An ordered monolayer of the amine C6H7N (R-NH2 → RNH2*, R = phenyl) on bare (001) surface of the monoclinic polymorph of HfO$_2$ was studied in optB88-vdW on rev-vdW-DF2 geometries (remark: not checked against measurements; a small difference, which magnifies errors; at one density or more, includes a rearrangement of the surface), where its incremental reaction energy per added molecule (2.53 → 3.79 nm⁻², negative if exothermic) equals -1.7 eV.

An O atom (bonded to 1 In, 1 Ga and 1 Zn; 3.79 Å from the defect) at an O vacancy holding one H (charge -1; as H on metal; the missing O was bonded to 1 In, 1 Ga and 1 Zn; nearest metals Ga at 1.8 Å, Zn at 2.1 Å, In at 2.3 Å, Zn at 2.9 Å and Zn at 3.2 Å) in low-density amorphous structure of InGaZnO$_4$ at 5.24 grams per cubic centimetre was studied in HSE06 on r2SCAN geometries (remark: such values missed their lab check; a learned potential made the glass; it may ionize in a larger cell; metals trap two of the electrons, and in HSE06 such forms are almost never as stable as charge +1), where its NQCC C_Q for ¹⁷O equals -3.40 MHz.

the F_O defect in a-In-Ga-Zn-O with a cation ratio of In:Ga:Zn = 3:2:1 (averaged over sites) was studied in HISS (remark: a learned potential made the glass; not checked against measurements), where its energy of reaction of ½F$_2$ with the oxygen vacancy of charge 0 to give a filled site of charge +1 (Fermi level at the bottom of the conduction band, negative if energetically favourable) equals -4.68 eV and its energy of reaction of ½F$_2$ with the oxygen vacancy of charge +2 to give a filled site of charge +1 (Fermi level at the bottom of the conduction band, negative if energetically favourable) equals -5.15 eV.

Within harmonic transition-state theory on r2SCAN+rVV10//rev-vdW-DF2, CHCHCHCHCHCO* + O* → CCHCHCHCHCO* + OH* on Rh(111) (remark: the same calculation in rev-vdW-DF2 missed its lab check on barriers; the slab's lower magnetic state isn't used) is found to have a log10(k$_f$/s⁻¹) at 200 °C, per site at unit coverages of -0.8, a log10(k$_f$/s⁻¹) at 300 °C, per site at unit coverages of 1.7, a log10(k$_f$/s⁻¹) at 400 °C, per site at unit coverages of 3.4 and a log10 k$_b$ (s⁻¹ per site, unit coverages) at 300 °C of 1.2.

Within ωB97M-V//ωB97X-D3(BJ), the gas-phase dissociative electron attachment e⁻ + NFBr → NF⁻ + Br (remark: not checked against measurements) is found to have a thermodynamic energy threshold E$_{thr}$ at 0 K of 1.16 eV.

the bond scission of adsorbed WOBr$_2$ that gives WOBr* and Br* on tungsten (110) was studied in rev-vdW-DF2 (remark: an earlier saddle may be higher), where its r(W···Br) of the scissile bond in the transition structure equals 3.60 Å, its magnitude of the imaginary frequency at the transition state in the rigid-slab approximation equals 23 cm⁻¹, its net QTAIM charge on the adsorbate in the transition state equals -1.12 e and its ZPE(TS) − ZPE(reactant state) equals 0.00 eV.

The reaction Al-O + H2 → Al-H + H-O of one molecule with one Al-O bond in amorphous Al2O3 (at one 1.79 Å bond picked as typical, with the attacked Al bonded to 5 O, and the leaving O to 3 Al at angles of 121° and 129° to the bond) was studied in r2SCAN+rVV10 (remark: a learned potential made the glass; other bonds change too; the attacked bond doesn't fully break), where its ΔE$_{ZPE}$ for the reaction (starting from the free gas and the empty glass) equals 0.26 eV.

Within PBE0-D3(BJ)//ωB97X-D3(BJ), the gas-phase ion-pair formation e⁻ + Ru(acac)2(CO) → Ru(acac)2⁻ + CO⁺ + e⁻ (acac: acetylacetonato) (remark: not checked against measurements) is found to have a thermodynamic energy threshold E$_{thr}$ at 0 K of 14.80 eV.

Within PBEsol (partly with r2SCAN force constants) + T-matrix and Boltzmann transport, Be on C's site in 3C-SiC (F-43m) (charge +4, Be relaxed off the site, like an interstitial beside a vacancy, no free-carrier scattering, 1e20 defects/cm³) (remark: the same calculation in r2SCAN missed its lab check on dopants that give free carriers; the defect's scattering is probably a little low; from a small supercell, whose images affect the defect strongly) is found to have a mode-averaged phonon-defect scattering rate at 2 THz with only the interatomic force constants (IFCs) perturbed of 0.39 ns⁻¹, a mode-averaged phonon-defect scattering rate at 3 THz with only the interatomic force constants (IFCs) perturbed of 2.6 ns⁻¹, a mode-averaged phonon-defect scattering rate at 4 THz with only the interatomic force constants (IFCs) perturbed of 14 ns⁻¹, a mode-averaged phonon-defect scattering rate at 6 THz with only the interatomic force constants (IFCs) perturbed of 280 ns⁻¹, a mode-averaged phonon-defect scattering rate at 8 THz with only the interatomic force constants (IFCs) perturbed of 140 ns⁻¹ and a mode-averaged phonon-defect scattering rate at 12 THz with only the interatomic force constants (IFCs) perturbed of 160 ns⁻¹.

Within r²SCAN, a B$_{Si}$-B$_{Si}$ pair in alpha-quartz SiO$_2$ (P3$_2$21, no. 154) (ground-state configuration in each charge state) (remark: the pair may not be bound; not checked against measurements) is found to have a relaxation volume in charge state -2 with the Fermi level at the valence band maximum of -27.5 Å³, a relaxation volume for q = -2, E$_F$ at the CBM of -57.3 Å³, a rate of change of the formation energy with equibiaxial tensile strain in (001), charge -2, Fermi level at the top of the valence band of 92 meV/%, a minimum ∂E$_{form}$/∂ε over orientations, uniaxial tension along [100] with lateral relaxation, charge state -2, Fermi level at E$_v$ of 26 meV/% and a strain coefficient of the formation energy (tension positive) for uniaxial loading along [100] with free lateral relaxation, most positive over orientations, charge -2, Fermi level at E$_V$ of 60 meV/%.

A surface Ti atom (bonded to 5 N, and to Cl of the adsorbate; 0.1 Å below the adsorbate-free surface's top heavy atom; one of 3 alike) beside intact adsorbed BCl3 on bare TiN(100) (coverage 0.86 per nm²) was studied in RPBE ΔSCF on r2SCAN+rVV10 geometries (remark: its lab check passed, but had no case like this; its calibration, in a metal, may not carry over), where its Fermi-referenced Ti 2p3/2 XPS binding energy calibrated to a single measured peak equals 454.79 eV.

the gas-phase dissociative electron attachment e⁻ + In(vinyl)2 → In(vinyl) + C2H3⁻ was studied in r2SCAN-D4//ωB97X-D3(BJ) (remark: not checked against measurements), where its thermodynamic energy threshold E$_{thr}$ at 0 K equals 0.90 eV.